Relaxed structures from a DFT study of P on Zn's site in MgZnSe2 (P-4m2)

They can include metastable forms and reference structures, such as a clean host or a free molecule. Learned potentials proposed many of the starting structures, and made any amorphous part.

A periodic cell (Mg24PSe48Zn23, charge -1), relaxed in r2SCAN+rVV10:
96
Lattice="0 8.1612 11.6317 8.1612 -12.2419 0 8.1612 12.2419 0" pbc="T T T"
Mg 8.133 -8.234 0.022
Mg 4.046 -0.002 0.041
Mg 4.046 4.07 0.046
Se 8.156 10.172 1.449
Se 8.2 -10.222 1.492
Se 8.145 -6.097 1.454
Se 4.106 -2.08 1.502
Se 8.198 -2.024 1.477
Se 12.272 -2.024 1.485
Se 8.264 2.036 1.464
Se 12.257 2.046 1.48
Se 8.177 6.115 1.478
Se 12.254 6.106 1.489
Se 4.095 6.155 1.502
Se 4.213 2.032 1.625
Zn 10.171 -5.95 2.816
Zn 14.363 2.039 2.767
Zn 10.188 10.024 2.809
Zn 6.134 -6.128 2.881
Zn 6.166 -2.048 2.873
Zn 10.236 -1.974 2.871
Zn 6.297 2.039 2.916
Zn 10.267 2.044 2.88
Zn 6.147 6.139 2.877
Zn 10.213 6.056 2.869
Zn 6.157 10.215 2.877
P 2.747 2.032 3.595
Se 14.29 0.015 4.238
Se 14.288 4.062 4.234
Se 6.139 -4.084 4.26
Se 10.214 -3.979 4.268
Se 6.214 -0.019 4.258
Se 10.235 0.027 4.279
Se 6.208 4.103 4.255
Se 10.223 4.056 4.28
Se 2.039 4.426 4.348
Se 10.209 8.059 4.268
Se 6.135 8.171 4.262
Se 10.206 11.883 4.351
Mg 4.096 0.188 5.662
Mg 4.092 3.901 5.658
Mg 8.149 -8.143 5.773
Mg 8.176 -4.074 5.795
Mg 8.207 -0.015 5.826
Mg 12.281 -0.024 5.792
Mg 8.197 4.096 5.829
Mg 12.276 4.075 5.785
Mg 4.092 8.115 5.797
Mg 8.172 8.164 5.793
Mg 12.254 8.217 5.789
Mg 8.151 12.209 5.771
Se 8.185 -6.116 7.319
Se 8.184 -2.051 7.347
Se 8.188 2.039 7.337
Se 12.265 2.026 7.315
Se 4.123 6.032 7.256
Se 8.168 6.138 7.343
Se 12.264 6.136 7.288
Se 4.091 10.174 7.323
Se 8.148 10.193 7.335
Se 12.278 10.301 7.252
Se 8.185 14.272 7.284
Se 4.106 2.05 7.394
Zn 10.251 10.226 8.633
Zn 10.223 -2.056 8.738
Zn 6.096 -2.032 8.685
Zn 6.148 2.04 8.732
Zn 10.233 2.019 8.719
Zn 2.106 6.115 8.656
Zn 6.091 6.13 8.69
Zn 10.238 6.133 8.686
Zn 14.302 6.134 8.681
Zn 6.116 10.183 8.726
Zn 6.146 14.252 8.689
Zn 10.206 14.289 8.705
Se 14.303 4.071 10.044
Se 10.231 8.184 10.044
Se 6.128 0.001 10.079
Se 10.199 -0.01 10.115
Se 2.059 4.09 10.073
Se 6.146 4.095 10.083
Se 10.238 4.087 10.07
Se 2.05 8.132 10.095
Se 6.089 8.155 10.122
Se 14.284 8.157 10.054
Se 6.088 12.229 10.111
Se 10.199 12.24 10.063
Mg 8.139 -4.028 11.62
Mg 4.103 4.06 11.589
Mg 8.188 4.101 11.583
Mg 12.282 4.096 11.588
Mg 8.186 8.164 11.566
Mg 12.261 8.177 11.588
Mg 8.162 12.238 11.587
Mg 12.244 12.237 11.585
Mg 8.17 16.307 11.572

A periodic cell (Mg24PSe48Zn23, charge -2, net moment 1 μB), relaxed in r2SCAN+rVV10:
96
Lattice="0 8.1612 11.6317 8.1612 -12.2419 0 8.1612 12.2419 0" pbc="T T T"
Mg 8.172 -12.159 0.017
Mg 8.186 -4.055 -0.001
Mg 4.086 0.09 0.016
Mg 8.197 -8.254 0.081
Mg 4.057 3.989 0.08
Se 4.136 -2.078 1.415
Se 8.12 10.157 1.416
Se 8.166 -6.099 1.498
Se 8.173 -2.007 1.513
Se 12.252 -2.008 1.513
Se 8.183 2.035 1.503
Se 12.245 2.034 1.501
Se 4.081 6.144 1.498
Se 8.155 6.088 1.488
Se 12.255 6.091 1.485
Se 8.284 -10.235 1.594
Se 3.982 2.011 1.597
Zn 10.208 9.866 2.624
Zn 6.052 2.037 2.783
Zn 14.376 2.034 2.78
Zn 6.138 -6.144 2.895
Zn 10.203 -6.015 2.907
Zn 6.112 -2.029 2.899
Zn 10.212 -1.975 2.898
Zn 10.216 2.011 2.878
Zn 10.207 5.981 2.854
Zn 6.108 6.099 2.897
Zn 6.149 10.216 2.905
Se 10.204 7.977 4.227
Se 6.116 -4.081 4.267
Se 10.206 -3.982 4.287
Se 6.132 0.017 4.252
Se 10.216 0.022 4.31
Se 14.302 0.02 4.254
Se 10.209 4.014 4.291
Se 6.12 4.059 4.264
Se 14.296 4.057 4.261
Se 2.045 4.305 4.308
Se 6.133 8.162 4.268
P 2.063 1.479 4.514
Se 10.217 11.343 4.504
Mg 4.034 0.202 5.696
Mg 8.247 12.45 5.69
Mg 8.159 -4.092 5.803
Mg 8.143 0.002 5.804
Mg 12.288 0.004 5.805
Mg 0.055 4.018 5.765
Mg 4.036 4.015 5.765
Mg 8.143 4.095 5.792
Mg 12.273 4.098 5.791
Mg 4.088 8.154 5.805
Mg 8.185 8.258 5.78
Mg 12.223 8.262 5.779
Se 8.154 -6.143 7.311
Se 8.166 -2.045 7.327
Se 8.168 2.053 7.327
Se 12.245 2.056 7.327
Se 4.094 6.099 7.308
Se 8.164 6.171 7.284
Se 12.25 6.173 7.284
Se 4.089 10.2 7.328
Se 8.132 10.311 7.302
Se 12.287 10.309 7.308
Se 4.136 2.079 7.442
Se 8.119 14.322 7.439
Zn 10.207 10.24 8.626
Zn 6.115 -2.031 8.707
Zn 10.207 -2.04 8.723
Zn 10.206 2.03 8.714
Zn 2.045 6.133 8.683
Zn 6.119 6.148 8.677
Zn 10.206 6.148 8.67
Zn 14.289 6.15 8.684
Zn 6.143 10.217 8.707
Zn 10.206 14.293 8.731
Zn 6.168 2.039 8.774
Zn 6.087 14.284 8.766
Se 10.209 8.193 10.045
Se 6.179 -0.007 10.125
Se 10.207 0.004 10.106
Se 2.044 4.099 10.102
Se 6.175 4.114 10.085
Se 10.206 4.109 10.066
Se 14.236 4.117 10.085
Se 2.049 8.151 10.087
Se 6.118 8.164 10.079
Se 14.3 8.166 10.086
Se 6.074 12.24 10.124
Se 10.207 12.239 10.094
Mg 4.121 4.038 11.565
Mg 12.223 4.107 11.63
Mg 8.168 8.179 11.585
Mg 12.246 8.178 11.585
Mg 8.146 12.211 11.588
Mg 12.266 12.211 11.589
Mg 8.127 16.274 11.565

A periodic cell (Mg24PSe48Zn23, net moment 1 μB), relaxed in r2SCAN+rVV10:
96
Lattice="0 8.1612 11.6317 8.1612 -12.2419 0 8.1612 12.2419 0" pbc="T T T"
Mg 8.13 -12.154 0.05
Mg 8.124 -8.245 0.054
Se 8.129 -6.106 1.48
Se 4.084 -2.073 1.51
Se 8.163 -2.033 1.494
Se 12.243 -2.029 1.499
Se 4.179 2.036 1.547
Se 8.232 2.043 1.49
Se 12.259 2.043 1.501
Se 8.153 6.12 1.504
Se 12.23 6.111 1.506
Se 4.079 6.152 1.518
Se 8.134 10.191 1.479
Se 8.274 -10.201 1.597
Zn 10.16 -5.975 2.821
Zn 14.366 2.044 2.807
Zn 10.17 10.056 2.812
Zn 6.111 -6.121 2.893
Zn 6.138 -2.055 2.888
Zn 10.205 -1.995 2.875
Zn 6.273 2.038 2.926
Zn 10.256 2.047 2.893
Zn 6.127 6.136 2.898
Zn 10.192 6.084 2.885
Zn 6.118 10.211 2.893
P 2.929 2.035 3.603
Se 6.111 -4.08 4.277
Se 10.188 -4.016 4.279
Se 6.151 -0.014 4.272
Se 10.207 0.016 4.279
Se 14.27 0.01 4.26
Se 6.141 4.091 4.273
Se 10.197 4.071 4.286
Se 14.265 4.073 4.257
Se 2.032 4.281 4.302
Se 10.186 8.108 4.285
Se 6.107 8.169 4.279
Se 10.202 12.041 4.298
Mg 8.146 -4.074 5.81
Mg 4.105 0.012 5.798
Mg 8.179 -0.009 5.817
Mg 12.249 -0.005 5.801
Mg 4.094 4.071 5.799
Mg 8.167 4.086 5.82
Mg 12.246 4.074 5.802
Mg 16.275 4.081 5.796
Mg 4.068 8.165 5.81
Mg 8.141 8.166 5.808
Mg 12.235 8.17 5.807
Mg 8.12 12.232 5.794
Se 8.158 -6.123 7.323
Se 8.162 -2.042 7.345
Se 4.075 2.043 7.336
Se 8.16 2.038 7.332
Se 12.232 2.031 7.333
Se 4.081 6.125 7.329
Se 8.154 6.13 7.338
Se 12.239 6.119 7.32
Se 4.069 10.204 7.34
Se 8.143 10.204 7.339
Se 12.252 10.208 7.331
Se 8.161 14.275 7.312
Zn 6.118 -2.044 8.728
Zn 10.196 -2.043 8.737
Zn 6.123 2.034 8.715
Zn 10.196 2.031 8.726
Zn 2.036 6.127 8.703
Zn 6.106 6.138 8.707
Zn 10.205 6.128 8.704
Zn 14.28 6.129 8.705
Zn 6.102 10.199 8.726
Zn 10.205 10.211 8.696
Zn 6.112 14.267 8.704
Zn 10.196 14.282 8.704
Se 6.119 0.005 10.092
Se 10.162 -0.003 10.114
Se 2.029 4.08 10.079
Se 6.11 4.09 10.074
Se 10.197 4.087 10.085
Se 14.276 4.072 10.07
Se 2.002 8.154 10.105
Se 6.09 8.168 10.125
Se 10.197 8.17 10.08
Se 14.287 8.152 10.094
Se 6.087 12.235 10.119
Se 10.188 12.245 10.084
Mg 4.073 4.054 11.595
Mg 8.146 4.092 11.593
Mg 12.242 4.102 11.6
Mg 4.023 8.112 11.62
Mg 8.161 8.162 11.601
Mg 12.242 8.176 11.604
Mg 8.153 12.249 11.608
Mg 12.236 12.233 11.605
Mg 4.025 12.288 11.629
Mg 8.145 16.316 11.597

A periodic cell (Mg24PSe48Zn23, charge +2, net moment 1 μB), relaxed in r2SCAN+rVV10:
96
Lattice="0 8.1612 11.6317 8.1612 -12.2419 0 8.1612 12.2419 0" pbc="T T T"
Mg 8.164 4.089 0.005
Mg 12.238 4.091 0.005
Se 8.144 -6.11 1.518
Se 4.103 -2.043 1.516
Se 8.167 -2.041 1.523
Se 12.236 -2.039 1.522
Se 8.15 2.038 1.525
Se 12.254 2.041 1.526
Se 4.101 6.133 1.518
Se 8.169 6.125 1.527
Se 12.237 6.127 1.529
Se 8.142 10.198 1.515
Se 8.223 -10.202 1.583
Se 4.015 2.043 1.581
Zn 10.203 -5.991 2.798
Zn 10.203 10.066 2.788
Zn 6.099 -6.096 2.902
Zn 6.147 -2.063 2.901
Zn 10.202 -2.032 2.901
P 2.038 2.041 2.919
Zn 10.202 2.044 2.932
Zn 6.146 6.145 2.902
Zn 10.202 6.115 2.908
Zn 6.097 10.179 2.897
Zn 6.232 2.04 3.021
Zn 14.171 2.044 3.026
Se 2.037 0.013 4.227
Se 2.038 4.071 4.243
Se 6.12 -4.079 4.292
Se 10.203 -4.083 4.294
Se 6.119 -0.02 4.292
Se 10.2 -0.002 4.287
Se 14.279 -0.021 4.29
Se 6.123 4.101 4.292
Se 10.201 4.087 4.296
Se 14.281 4.104 4.296
Se 6.124 8.163 4.29
Se 10.202 8.17 4.298
Mg 8.156 -4.079 5.814
Mg 8.174 0.004 5.826
Mg 12.223 0.004 5.827
Mg 8.173 4.091 5.838
Mg 12.227 4.091 5.839
Mg 4.088 8.163 5.814
Mg 8.154 8.162 5.821
Mg 12.249 8.162 5.821
Mg 4.131 0.019 5.855
Mg 4.139 4.058 5.861
Mg 16.262 4.059 5.867
Mg 8.101 12.259 5.856
Se 8.174 -6.123 7.33
Se 8.159 -2.041 7.333
Se 8.155 2.04 7.342
Se 12.248 2.04 7.343
Se 4.072 6.117 7.328
Se 8.163 6.133 7.348
Se 12.244 6.134 7.35
Se 4.085 10.2 7.334
Se 8.173 10.21 7.335
Se 12.231 10.212 7.333
Se 4.076 2.035 7.367
Se 8.165 14.275 7.367
Zn 6.124 -2.034 8.708
Zn 10.203 -2.037 8.69
Zn 6.14 2.04 8.743
Zn 10.201 2.062 8.705
Zn 2.043 6.102 8.714
Zn 6.12 6.122 8.714
Zn 10.203 6.129 8.73
Zn 14.286 6.124 8.717
Zn 6.118 10.206 8.71
Zn 10.202 10.203 8.732
Zn 6.102 14.281 8.744
Zn 10.201 14.28 8.756
Se 6.122 -0.015 10.12
Se 10.202 -0.002 10.081
Se 2.041 4.086 10.109
Se 6.115 4.087 10.098
Se 10.201 4.081 10.101
Se 14.287 4.087 10.098
Se 2.043 8.167 10.079
Se 6.114 8.175 10.106
Se 10.203 8.17 10.109
Se 14.292 8.178 10.107
Se 6.118 12.226 10.122
Se 10.202 12.237 10.113
Mg 8.184 0.069 11.585
Mg 4.086 4.065 11.616
Mg 8.158 4.102 11.608
Mg 12.244 4.104 11.608
Mg 0.022 8.098 11.58
Mg 4.062 8.1 11.582
Mg 8.162 8.153 11.625
Mg 12.242 8.156 11.626
Mg 4.056 12.312 11.586
Mg 8.155 16.305 11.615

A periodic cell (Mg12PSe24Zn11, charge +1), relaxed in r2SCAN+rVV10:
48
Lattice="-4.0806 -8.1612 -5.8158 4.0806 -8.1612 5.8158 -8.1612 4.0806 5.8158" pbc="T T T"
Zn -6.079 -6.104 -3.016
Se -6.134 -8.154 -1.577
Se -2.043 -8.064 -1.628
Se -2.036 -4.175 -1.628
Se -2.076 -12.205 -1.532
Se -6.183 -4.074 -1.518
Mg -0.049 -16.208 0.033
Mg -0.06 -12.328 0.041
Mg 0.012 -8.163 0.048
Mg -4.158 -8.108 -0.003
Mg -8.243 -4.156 -0.03
Mg -4.151 -4.173 -0.018
Se -4 -2.086 1.44
Se -4.074 -10.166 1.491
Se -0.057 -10.221 1.519
Se -8.131 -6.148 1.51
Se -0.007 -2.015 1.476
Se 0.059 -14.268 1.591
Se -4.083 -6.134 1.562
Se -0.029 -6.12 1.573
Se -8.179 -2.062 1.628
Zn -10.198 -6.231 2.756
Zn -6.116 -10.197 2.877
Zn -2.077 -10.191 2.936
Zn -6.118 -6.156 2.941
Zn 2.033 -6.115 2.924
Zn -5.942 -2.079 2.887
Zn -2.009 -2.055 2.91
Zn -2.055 -6.136 2.964
P -8.991 -2.043 3.801
Se -6.178 -12.224 4.28
Se -6.181 -8.187 4.301
Se -2.109 -8.182 4.342
Se 2.002 -8.179 4.289
Se -6.13 -4.099 4.285
Se -2.064 -4.075 4.291
Se -6.112 -0.024 4.252
Mg -4.176 -8.111 5.822
Mg -0.037 -8.143 5.813
Mg -4.089 -4.064 5.819
Mg -0.033 -4.071 5.817
Mg -8.126 -0.01 5.844
Mg -4.067 -0.029 5.786
Se -4.073 -6.109 7.345
Se -0.026 -6.11 7.333
Se -4.102 -2.036 7.346
Zn -6.141 -5.995 8.578
Zn -2.023 -6.105 8.737

A periodic cell (Mg12PSe24Zn11, charge -1), relaxed in r2SCAN+rVV10 with forces of up to 0.12 eV/Å left:
48
Lattice="-4.0806 -8.1612 -5.8158 4.0806 -8.1612 5.8158 -8.1612 4.0806 5.8158" pbc="T T T"
Zn -6.291 -6.032 -2.8
Se -2.026 -8.319 -1.6
Se -2.03 -12.341 -1.486
Se -6.124 -8.142 -1.514
Se -2.133 -4.071 -1.549
Se -6.291 -4.04 -1.414
Mg -0.132 -4.051 -0.074
Mg -4.08 -12.226 0.021
Mg 0.012 -12.219 0.047
Mg -8.152 -8.134 0.014
Mg -4.062 -8.093 -0.038
Mg -4.113 -4.002 -0.041
Mg -12.123 -4.045 0.106
Mg -8.431 -4.009 0.212
Se -0.288 -14.257 1.516
Se -0.049 -10.16 1.538
Se -4.081 -10.145 1.497
Se -4.051 -6.074 1.511
Se 0.026 -6.098 1.488
Se 0.056 -2.078 1.529
Se -7.804 -1.939 1.464
Se -8.107 -6.149 1.575
Se -3.979 -1.997 1.555
P -10.168 -2.742 2.265
Zn -6.122 -10.174 2.884
Zn -10.165 -6.3 2.906
Zn 2.048 -6.191 2.917
Zn -6.058 -6.113 2.929
Zn -1.996 -6.097 2.876
Zn -1.952 -2.02 2.906
Zn -2.077 -10.218 2.955
Zn 1.975 -10.212 3.02
Zn -5.944 -1.97 2.992
Se -6.151 -12.22 4.223
Se -6.099 -8.163 4.321
Se 2.099 -8.158 4.337
Se -1.995 -8.115 4.268
Se -6.085 -4.06 4.304
Se -2.019 -4.065 4.291
Se -6.128 0.058 4.352
Mg -4.02 -8.094 5.809
Mg 0.042 -8.136 5.821
Mg -8.156 -4.061 5.794
Mg -4.052 -4.071 5.832
Se -4.082 -2.02 7.328
Se -4.16 -6.088 7.351
Se -0.096 -6.104 7.35
Zn -2.13 -6.121 8.706

A periodic cell (Mg24PSe48Zn23, charge -1), relaxed in r2SCAN+rVV10:
96
Lattice="0 8.1612 11.6317 8.1612 -12.2419 0 8.1612 12.2419 0" pbc="T T T"
Mg 8.128 -8.116 0.021
Mg 8.125 -4.079 0.023
Mg 12.226 -4.067 0.026
Mg 8.074 0.011 0.005
Mg 12.237 0.015 0.014
Mg 8.144 4.065 0.004
Mg 12.221 4.073 0.007
Mg 4.094 4.165 0.001
Mg 0.106 -0.016 0.102
Mg 3.812 0.015 0.195
Se 7.908 -10.181 1.447
Se 4.391 2.117 1.419
Se 8.146 -2.028 1.536
Se 12.225 -2.022 1.542
Se 8.212 2.039 1.547
Se 12.194 2.047 1.547
Se 8.137 6.092 1.542
Se 12.212 6.098 1.543
Se 8.139 10.125 1.547
Se 8.139 -6.094 1.563
Se 4.077 -2.127 1.555
Se 4.045 6.165 1.57
P 2.079 1.31 2.288
Zn 6.094 -6.127 2.93
Zn 6.116 -2.058 2.924
Zn 10.185 -2.021 2.925
Zn 10.173 6.038 2.925
Zn 6.092 6.119 2.929
Zn 10.191 9.996 2.911
Zn 6.105 10.19 2.924
Zn 10.167 -6.129 3.022
Zn 10.2 2.03 2.954
Zn 6.229 2.085 2.991
Zn 14.185 2.075 2.984
Se 6.102 -4.087 4.322
Se 10.177 -4.024 4.319
Se 6.12 -0.003 4.301
Se 10.193 -0.002 4.329
Se 14.263 -0.005 4.306
Se 2.005 4.097 4.269
Se 14.237 4.104 4.348
Se 6.098 8.161 4.322
Se 10.189 12.016 4.266
Se 10.171 4.047 4.351
Se 6.113 4.112 4.356
Se 10.178 8.024 4.352
Mg 8.204 -8.114 5.776
Mg 8.145 -4.081 5.844
Mg 4.064 0.001 5.802
Mg 8.145 -0.007 5.845
Mg 12.237 -0.006 5.848
Mg 3.971 4.118 5.774
Mg 4.048 8.159 5.841
Mg 8.155 12.245 5.808
Mg 8.134 4.102 5.887
Mg 12.21 4.093 5.871
Mg 12.23 8.15 5.851
Mg 8.131 8.155 5.856
Se 4.053 2.053 7.309
Se 8.158 14.303 7.305
Se 8.106 -6.12 7.358
Se 8.137 -2.038 7.37
Se 8.142 2.033 7.37
Se 12.216 2.035 7.368
Se 4.071 6.117 7.356
Se 8.124 6.138 7.408
Se 12.212 6.128 7.395
Se 4.073 10.2 7.367
Se 8.128 10.206 7.366
Se 12.234 10.206 7.355
Zn 10.189 -2.041 8.737
Zn 6.073 2.027 8.715
Zn 2.009 6.101 8.69
Zn 10.185 10.197 8.724
Zn 6.133 14.287 8.698
Zn 10.185 14.276 8.702
Zn 6.107 -2.08 8.772
Zn 10.178 2.035 8.759
Zn 10.172 6.138 8.769
Zn 14.261 6.146 8.774
Zn 6.067 6.159 8.791
Zn 6.091 10.15 8.794
Se 2 8.137 10.047
Se 6.093 -0.001 10.107
Se 10.185 -0.005 10.143
Se 6.099 4.063 10.108
Se 10.177 4.082 10.138
Se 14.254 4.069 10.11
Se 10.164 8.179 10.147
Se 10.185 12.243 10.104
Se 6.124 12.261 10.088
Se 10.175 16.306 10.101
Se 5.969 8.145 10.205
Se 14.315 8.148 10.176
Mg 4.058 4.041 11.621
Mg 8.133 16.28 11.626

A periodic cell (Mg24PSe48Zn23, charge -2, net moment 1 μB), relaxed in r2SCAN+rVV10:
96
Lattice="0 8.1612 11.6317 8.1612 -12.2419 0 8.1612 12.2419 0" pbc="T T T"
Mg 8.156 -12.177 0.03
Mg 4.075 0.071 0.023
Mg 8.171 -8.265 0.092
Mg 4.043 3.983 0.09
Se 4.127 -2.096 1.421
Se 8.112 10.138 1.428
Se 8.154 -6.113 1.506
Se 8.163 -2.029 1.499
Se 12.227 -2.022 1.503
Se 8.163 2.015 1.499
Se 12.226 2.018 1.504
Se 4.067 6.13 1.506
Se 8.141 6.069 1.489
Se 12.251 6.073 1.489
Se 8.254 -10.248 1.601
Se 3.964 1.998 1.594
Zn 10.206 9.834 2.64
Zn 6.03 2.02 2.778
Zn 14.353 2.017 2.802
Zn 10.194 5.94 2.844
Zn 6.129 -6.154 2.908
Zn 10.191 -6.034 2.911
Zn 6.111 -2.044 2.893
Zn 10.195 -2.001 2.89
Zn 10.194 1.985 2.874
Zn 6.099 6.089 2.9
Zn 6.125 10.198 2.895
Se 6.113 -0.001 4.244
Se 10.198 7.932 4.23
Se 6.11 -4.091 4.268
Se 10.194 -3.997 4.291
Se 10.19 -0.003 4.306
Se 14.27 -0.004 4.255
Se 6.101 4.045 4.26
Se 10.189 3.984 4.295
Se 14.279 4.045 4.269
Se 2.022 4.274 4.297
Se 6.123 8.15 4.269
P 2.028 1.42 4.496
Se 10.184 11.284 4.541
Mg 4.011 0.175 5.684
Mg 8.21 12.433 5.697
Mg 8.15 -4.093 5.809
Mg 8.12 -0.014 5.806
Mg 12.256 -0.012 5.811
Mg 0.035 4.027 5.773
Mg 4.016 4.019 5.757
Mg 8.124 4.087 5.793
Mg 12.252 4.082 5.797
Mg 4.079 8.149 5.807
Mg 12.214 8.24 5.783
Mg 8.182 8.253 5.781
Se 8.145 -6.142 7.321
Se 8.155 -2.049 7.34
Se 8.157 2.039 7.325
Se 12.222 2.04 7.334
Se 4.086 6.093 7.313
Se 8.156 6.162 7.291
Se 12.229 6.154 7.293
Se 4.077 10.192 7.341
Se 8.115 10.294 7.321
Se 12.272 10.29 7.313
Se 4.119 2.066 7.424
Se 8.099 14.313 7.436
Zn 10.193 10.23 8.632
Zn 6.098 -2.045 8.726
Zn 10.196 -2.041 8.739
Zn 10.187 2.014 8.724
Zn 2.038 6.134 8.694
Zn 6.114 6.134 8.687
Zn 10.192 6.133 8.687
Zn 14.272 6.142 8.688
Zn 6.131 10.196 8.731
Zn 10.194 14.282 8.717
Zn 6.151 2.022 8.762
Zn 6.07 14.266 8.772
Se 6.16 -0.018 10.131
Se 10.187 -0.003 10.127
Se 2.032 4.088 10.097
Se 6.16 4.093 10.084
Se 10.19 4.091 10.077
Se 14.22 4.104 10.086
Se 6.109 8.147 10.098
Se 2.033 8.152 10.104
Se 10.195 8.181 10.053
Se 14.283 8.153 10.099
Se 6.057 12.223 10.137
Se 10.194 12.229 10.094
Mg 4.106 4.016 11.566
Mg 8.168 4.079 11.628
Mg 12.21 4.086 11.629
Mg 8.161 8.16 11.587
Mg 12.229 8.167 11.591
Mg 8.134 12.198 11.591
Mg 12.248 12.2 11.596
Mg 8.117 16.258 11.566

A periodic cell (Mg24PSe48Zn23, charge -2, net moment 1 μB), relaxed in r2SCAN+rVV10 with forces of up to 0.13 eV/Å left:
96
Lattice="0 8.1612 11.6317 8.1612 -12.2419 0 8.1612 12.2419 0" pbc="T T T"
Mg 8.18 -12.157 0.049
Mg 4.069 0.083 0.047
Mg 8.18 -8.251 0.063
Mg 4.056 3.989 0.061
Se 8.126 -6.062 1.431
Se 4.134 6.18 1.421
Se 4.084 -2.042 1.499
Se 8.156 -1.967 1.516
Se 12.255 -1.972 1.513
Se 12.238 2.049 1.517
Se 8.174 2.052 1.512
Se 8.163 6.119 1.506
Se 12.256 6.118 1.51
Se 8.151 10.2 1.502
Se 8.267 -10.204 1.601
Se 3.968 2.037 1.597
Zn 10.216 -5.767 2.651
Zn 14.368 2.044 2.805
Zn 6.036 2.054 2.781
Zn 6.141 -6.114 2.916
Zn 6.101 -1.992 2.913
Zn 10.208 -1.854 2.878
Zn 10.206 2.083 2.883
Zn 6.116 6.129 2.906
Zn 10.209 6.084 2.885
Zn 10.2 10.11 2.883
Zn 6.142 10.247 2.92
Se 10.212 -3.866 4.237
Se 6.119 4.076 4.247
Se 6.14 -4.061 4.276
Se 6.108 0.046 4.279
Se 14.276 0.038 4.293
Se 10.195 0.101 4.325
Se 10.207 4.085 4.304
Se 14.293 4.072 4.257
Se 10.206 8.083 4.282
Se 6.113 8.178 4.275
Se 10.17 12.011 4.321
P 2.051 2.564 4.507
Se 2.046 4.965 4.504
Mg 4.018 3.893 5.697
Mg 8.242 16.102 5.692
Mg 8.196 -4.157 5.796
Mg 8.126 -0.006 5.822
Mg 12.255 -0.001 5.831
Mg 4.008 0.107 5.754
Mg 8.132 4.086 5.799
Mg 12.278 4.092 5.806
Mg 4.062 8.101 5.8
Mg 8.162 8.189 5.797
Mg 12.252 8.203 5.798
Mg 8.19 12.292 5.795
Se 8.152 -6.222 7.3
Se 8.173 -2.077 7.315
Se 8.156 2.048 7.346
Se 4.107 6.04 7.305
Se 8.154 6.138 7.318
Se 12.258 6.148 7.323
Se 4.081 10.172 7.323
Se 8.146 10.216 7.336
Se 12.265 10.254 7.307
Se 12.238 2.052 7.351
Se 4.115 2.019 7.454
Se 8.108 14.238 7.456
Zn 10.205 -2.06 8.733
Zn 6.122 -2.044 8.7
Zn 10.195 2.033 8.734
Zn 2.045 6.114 8.667
Zn 6.093 6.147 8.701
Zn 10.206 6.147 8.684
Zn 14.329 6.147 8.699
Zn 6.12 10.19 8.722
Zn 10.22 10.217 8.666
Zn 6.15 2.028 8.785
Zn 6.082 14.263 8.796
Zn 10.193 14.277 8.757
Se 6.159 -0.027 10.125
Se 10.199 -0.006 10.107
Se 2.034 4.093 10.116
Se 6.12 4.111 10.098
Se 10.195 4.112 10.082
Se 14.274 4.114 10.1
Se 2.043 8.135 10.098
Se 6.102 8.161 10.109
Se 10.213 8.18 10.074
Se 14.314 8.171 10.099
Se 6.081 12.211 10.137
Se 10.206 12.218 10.118
Mg 4.084 4.087 11.618
Mg 8.148 4.167 11.601
Mg 12.243 4.167 11.595
Mg 8.162 8.204 11.589
Mg 12.262 8.203 11.592
Mg 8.148 12.238 11.615
Mg 12.261 12.236 11.62
Mg 8.146 16.332 11.621

A periodic cell (Mg12PSe24Zn11, charge -2, net moment 1 μB), relaxed in r2SCAN+rVV10:
48
Lattice="-4.0806 -8.1612 -5.8158 4.0806 -8.1612 5.8158 -8.1612 4.0806 5.8158" pbc="T T T"
Zn -6.077 -6.124 -3.043
Se -6.087 -8.173 -1.615
Se -6.103 -4.095 -1.59
Se -1.985 -12.273 -1.496
Se -2.08 -8.744 -1.467
Se -2.068 -3.668 -1.544
P -2.078 -6.25 -1.276
Mg -4.016 -7.915 -0.107
Mg -0.14 -7.902 -0.12
Mg -4.012 -4.265 -0.102
Mg -4.051 -12.158 0.008
Mg -8.098 -4.015 0.004
Mg 0.016 -12.266 0.117
Mg -12.177 -4.049 0.067
Se -0.007 -10.053 1.429
Se -8.094 -6.165 1.438
Se 0.015 -2.189 1.363
Se -4.078 -10.084 1.499
Se -4.048 -2.121 1.461
Se 0.07 -14.296 1.571
Se -8.213 -2.072 1.564
Se -4.14 -6.094 1.699
Se 0.069 -6.099 1.675
Zn -10.199 -6.377 2.661
Zn -6.133 -2.051 2.753
Zn -1.981 -2.056 2.805
Zn -6.069 -10.184 2.906
Zn -2.005 -10.187 2.865
Zn -6.191 -6.116 3.028
Zn -2.023 -6.113 2.965
Se -6.11 -0.034 4.238
Se -6.084 -12.24 4.281
Se -2.03 -8.174 4.315
Se 2.108 -8.125 4.322
Se -6.161 -4.019 4.307
Se -2.013 -4.033 4.296
Se -6.132 -8.177 4.351
Mg -8.259 -0.262 5.637
Mg -4.036 -0.034 5.72
Mg 0.034 -8.202 5.809
Mg -4.087 -4.038 5.772
Mg -4.066 -8.249 5.876
Se -4.048 -6.083 7.27
Se -0.027 -6.106 7.29
Se -4.048 -2.02 7.335
Zn -6.136 -5.901 8.556
Zn -2.045 -6.118 8.723
Zn -6.039 -2.039 8.805
